Simulation summary

Within PBEsol on r2SCAN+rVV10 geometries, perovskite SrTiO3 with 2 Na for Sr and 2 Ta for Ti in 8 formula units (one quasi-random cell, stress-free, space group Cm, pseudocubic axes a ≤ b ≤ c) (remark: not checked against measurements) is found to have an a-axis Born effective charge averaged over the Na atoms of 1.13 e, an average Born effective charge of Na along the b axis of 1.16 e, an avg. Na Born effective charge (BEC, cc component) of 1.16 e, an a-axis Born effective charge averaged over the Sr atoms of 2.53 e, an average Born effective charge of Sr along the b axis of 2.52 e and an avg. Sr Born effective charge (BEC, cc component) of 2.52 e.

Within PBEsol on r2SCAN+rVV10 geometries, KTaO₃ (perovskite, 8 f.u. cell, 2 Na in place of K) (single SQS realization in space group P4/mmm, no external stress, a ≤ b ≤ c in the pseudocubic frame) (remark: not checked against measurements; its symmetry isn't settled) is found to have an a-axis Born effective charge averaged over the Na atoms of 1.16 e, an average Born effective charge of Na along the b axis of 1.16 e, an avg. Na Born effective charge (BEC, cc component) of 1.14 e, an a-axis Born effective charge averaged over the K atoms of 1.14 e, an average Born effective charge of K along the b axis of 1.14 e and an avg. K Born effective charge (BEC, cc component) of 1.15 e.